Calculated properties

According to r2SCAN meta-GGA, Mn2RuGe [F-43m] has a Ge 4p PDOS per atom integrated over occupied states of 3.2 and an EF-referenced center of mass of the occupied Ge 4p partial DOS of -4.58 eV. At the r2SCAN meta-GGA level, LaSc2ZrO [P4/mmm] shows a La 5d PDOS per atom integrated over occupied states of 2.6, an EF-referenced center of mass of the occupied La 5d partial DOS of -1.28 eV, a La 4f PDOS per atom integrated over occupied states of 0.2, an EF-referenced center of mass of the occupied La 4f partial DOS of -0.71 eV, a Sc 3d PDOS per atom integrated over occupied states of 1.7 and an EF-referenced center of mass of the occupied Sc 3d partial DOS of -1.33 eV.